Formula & System & Functional & Remark & Result \\
\hline
α-cristobalite SiO2(101) surface with 4.9 single silanol groups per nm² & C atom (in C5H15N2Si; bonded to 3 H and Si) of the adsorbed product of the step O-H* + SiMe2(NMe2)2 → O-SiMe(NMe2)2* + CH4, surface concentration Γ = 0.61 nm⁻² & HSE06 ΔSCF on r²SCAN+rVV10 geometries & not checked against measurements; the product may have lower forms & C 1s core-level shift with respect to C bound to 3 H and Si in gaseous bis(dimethylamino)dimethylsilane 0.25 eV \\
bare (-111) surface of monoclinic HfO2 & C atom (in C9H17HfN2; bonded to H, 2 C and Hf; one of 5 alike) of the adsorbed product of the step HfCp(NMe2)3 → Hf(C5H5)(NMe2)2* + NMe2*, surface concentration Γ = 0.76 nm⁻² & HSE06 ΔSCF on r²SCAN+rVV10 geometries & not checked against measurements; the product may have lower forms & carbon 1s core-electron binding energy shift (ΔCEBE) relative to C bonded to H, 2 C and Hf in tris(dimethylamino)cyclopentadienyl hafnium vapor 0.05 eV \\